NaMo6Cl13 in P-1, (01-1) surface, ending in Na (out of NaCl) over Cl (out of NaCl) and Cl, from the bulk band edges
functional: HSE06
E_vac − E_CBM: 3.31 eV